MnCu₄Ga (P3̄m1) by r2SCAN -> cell volume per atom 12.7 A^3/atom
silver phosphate (Ag₃PO₄) (C2/c), nonmagnetic calculation by r2SCAN+rVV10 -> crystal density 6.41 g cm⁻³, cohesive energy (E_coh) 4.31 eV/atom [experiment: Ag3PO4 (P-43n): density 6.37 g/cm³]
CeTiO4 (C2/c) by r2SCAN -> magnetic moment 0.00 μB/atom
LaSc3Si3 (P63/mmc) by r2SCAN -> crystal density 3.90 g cm⁻³, decomposition energy (negative if stable) 258 meV per atom, cohesive energy (E_coh) 4.86 eV/atom, N(EF) 0.29 per eV per atom
AlHTe (C2/m) by r2SCAN+rVV10 -> crystal density 4.12 g cm⁻³, decomposition energy (negative if stable) 17 meV per atom, cohesive energy (E_coh) 3.17 eV/atom
In₅SnBi₃ (211) (P4̄3m) by r2SCAN+rVV10 -> surface energy per unit area 0.50 J/m2
CrCoAl₂ (P4/mmm) by r2SCAN (remark: the magnetic order is undecided) -> magnetic moment 0.00 μB/atom
FeHf₂ZrN₅ (C2/m) by r2SCAN -> heat of formation -1.44 eV/atom
La₂MgPtSe₅ (P2₁/c) by r2SCAN+rVV10 -> crystal density 6.51 g cm⁻³, decomposition energy (negative if stable) 131 meV per atom, cohesive energy (E_coh) 4.91 eV/atom
Zr₅B₃ (P6̄m2) by r2SCAN -> cell volume per atom 16.0 A^3/atom
Al3Sn2F17 (Cm) by HSE06 -> computed band gap 5.99 eV
W₃In (Cmcm) by r2SCAN -> crystal density 14.92 g cm⁻³, decomposition energy (negative if stable) 44 meV per atom, cohesive energy (E_coh) 6.53 eV/atom, N(EF) 0.42 per eV per atom